Simulation summary

interstitial O in a non-crystalline In-Ga-Zn mixed oxide (In:Ga:Zn = 1:3:2 by moles of metal), at a site where it rests at charge 0 as a peroxide ion, with O bonded to Ga at 1.88 Å, Zn at 2.05 Å, and O bonded to Zn at 2.13 Å, In at 2.21 Å; HSE06 (relaxed in HSE06) (remark: a learned potential made the glass; not checked against measurements, and a related check on crystals missed; the RPA puts such levels lower in energy; one site in one model; includes a lasting rearrangement of the glass); (2-/0) defect level below the bottom of the conduction band: 1.10 eV
monoclinic HfO2 (P21/c), N on O's site next to N on O's site, on the O site with 4 Hf neighbours at a mean 2.20 Å and the O site with 4 Hf neighbours at a mean 2.20 Å, net spin 1 μB at charge -1 and 0 μB at charge -2, in a metastable form at charge -2; r2SCAN + one-dimensional multiphonon theory with HSE06 coupling (remark: one charge is never the lowest (negative U); the pair isn't bound at some charges; the host also self-traps holes; from an extrapolated curve; other routes probably dominate; depends on where the coupling is taken; such values missed their lab check badly, and real capture can be far faster); σp (direct multiphonon, 300 K, q = -2): 2.6e-17 cm²
amorphous InGaZnO4 with 6.9 OH per nm², band of the O-H stretch of hydrogen-bonded OH bonded to Ga and In (one mode per cell) at the reacting site after the step O-GaMe2* + H2O → O-GaMe(OH)* + CH4 (earlier: GaMe3 binds at O-H and loses Me as CH4), 1.2 nm² cell; rev-vdW-DF2 (remark: not checked against measurements; one small patch, and a learned potential made the glass; the product may have lower forms); absolute IR intensity A per cell (E-field perpendicular to the surface): 3.5 km/mol
otherwise H-terminated diamond (110) surface, reaction H(g) + CH3* → CH2* + H2(g) (abstraction by a radical) at a surface C atom, a neighbouring C bears H, 1.07 nm² cell; transition-state theory on RPBE//r2SCAN+rVV10 (remark: r2SCAN+rVV10 missed its lab check on barriers); log10 of the reaction rate per free site in s⁻¹ from the gas at 1 Torr and 700 °C: 4.4; log10 of the reaction rate per free site in s⁻¹ from the gas at 1 Torr and 900 °C: 4.5; log10 of the reaction rate per free site in s⁻¹ from the gas at 1 Torr and 1100 °C: 4.6
Al-N bond breaking by H3PO4(aq) in AlN modeled as an Al(NH2)2(NH3)-NHAl(NH2)2(NH3) cluster, 3 further explicit waters, etchant at 1 mol/L, a path on which the metal first binds the new group; ωB97M-V/SMD//B3LYP-D4 (remark: this method missed its lab check; the change with temperature is unreliable; the metal has fewer neighbors than in many solids, so may react far more easily than its film; the metal may hold too few waters; ωB97M-V's barriers on metals are below measured ones; forms with a further bridge, which can be much lower, were left out); ΔG‡ at 80 °C (maximum rise in G from the reactants or any prior minimum): 58.6 kJ mol⁻¹; log10 k (Eyring, per bond, k in s⁻¹, 80 °C, 1 M etchant): 4.2; ΔG‡ at 160 °C (maximum rise in G from the reactants or any prior minimum): 58.2 kJ mol⁻¹; log10 k (Eyring, per bond, k in s⁻¹, 160 °C, 1 M etchant): 5.9
interfacial Si dangling bond with two Si and one Ge neighbours at SiO2 on Si0.5Ge0.5(001) coherently strained to Si, 0.8 Å into the Si0.5Ge0.5 from interface 2, total charge +1, reaction: Si-H + H on an anion → bare Si + H2; r²SCAN (remark: one path at one site in one model; the reactants have a lower arrangement; the same calculation in HSE06 missed its lab check); energy of the reaction's starting state measured from an isolated uncharged dangling bond, H2 in vacuum and a hole at the Si0.5Ge0.5 valence-band top: 0.90 eV
anatase TiO2 (I41/amd), N on O's site, net spin 1 μB at charge +6 and 0 μB at charge +5, in a metastable form at charge +6; r²SCAN (remark: it has rearranged away from the named sites; one charge is never the lowest (negative U); an unsure charge correction; one charge would lose its carrier to a band; such values missed their lab check); lattice relaxation energy in charge state +6, starting from the relaxed structure of charge state +5: 0.35 eV; HR factor, q = +6, starting at the q = +5 geometry: 5.6; ħω_eff, charge state q = +6, along the +6/+5 configuration coordinate: 34 meV; lattice relaxation energy in charge state +5, starting from the relaxed structure of charge state +6: 1.10 eV; HR factor, q = +5, starting at the q = +6 geometry: 21; ħω_eff, charge state q = +5, along the +6/+5 configuration coordinate: 47 meV
MoC (#187), interstitial sodium; r²SCAN; net Bader charge of sodium: 0.66 e; local magnetic moment on Na: 0 μ_B; V_rel: 14.0 Å3; shortest sodium-carbon distance: 1.92 Å; shortest sodium-molybdenum distance: 2.31 Å